Simulation summary

Pt3Ni4Al7 (No. 123) by BLYP (remark: doubtful: it includes the strain energy of another functional's geometry) -> ΔEf -0.73 eV per atom